- bare Al(111), Si atom (in C3H9Si; bonded to 3 C, and to Al of the surface) of the adsorbed product of the step SiHMe3 → SiMe3* + H*, coverage 0.91 per nm²: r2SCAN+rVV10 (remark: the product may have lower forms) bond length Si-C 1.88 Å, bond length Si-Al (to the surface) 2.53 Å, height above the adsorbate-free surface's top heavy atom 2.8 Å